Simulation summary

Y2CoIn (space group P4/mmm)
functional: DFT-r2SCAN
J$_{s}$: 0.13 T
spin polarisation at the Fermi level: -3 %

NH$_{4}$Eu(SO$_{4}$)$_{2}$ (space group P2$_{1}$/c)
functional: r2SCAN+rVV10
number of 2p electrons per nitrogen atom in filled states: 4.2
VBM-referenced center of mass of the occupied N 2p partial DOS: -6.51 eV
number of 1s electrons per hydrogen atom in filled states: 0.4
VBM-referenced center of mass of the occupied H 1s partial DOS: -6.72 eV
number of 5d electrons per europium atom in filled states: 1.1
VBM-referenced center of mass of the occupied Eu 5d partial DOS: -4.13 eV

Hf$_{6}$PdSn$_{2}$ (space group P$\bar{6}$2m), Sn-119 Moessbauer spectrometry
functional: DFT-r2SCAN
Sn isomer shift relative to CaSnO$_{3}$ or SnO$_{2}$: 1.64 mm/s
Sn Mössbauer ΔE$_{Q}$: -1.10 mm/s
V$_{zz}$ at the Sn nucleus: 13.3 ×10²¹ V/m²
Sn-site field-gradient asymmetry parameter: 0.00

rock-salt DyAs
functional: DFT-r2SCAN
number of 5d electrons per dysprosium atom in filled states: 2.0
number of 4s electrons per arsenic atom in filled states: 1.5
occupied As 4s band centre relative to E$_{F}$: -10.37 eV
number of 4p electrons per arsenic atom in filled states: 3.9
occupied As 4p band centre relative to E$_{F}$: -2.29 eV

Zr$_{5}$BN$_{4}$ (space group I4/m)
functional: DFT-r2SCAN
Zr-4d N(E$_{F}$) per eV per Zr atom: 0.39
B-2p N(E$_{F}$) per eV per B atom: 0.17
N-2p N(E$_{F}$) per eV per N atom: 0.10

HoIrSn (space group P-62m)
functional: DFT-r2SCAN
ε′(633 nm): 6.6
Im(ε) at 633 nm: 13

BaIr2BAs (space group I4mm)
functional: DFT-r2SCAN
bulk elastic modulus: 102 GPa

NaPF$_{6}$ (space group Fm$\bar{3}$m)
functional: DFT-HSE06
computed minimum direct band gap: 9.80 eV
computed E$_{g}$^SOC: 9.79 eV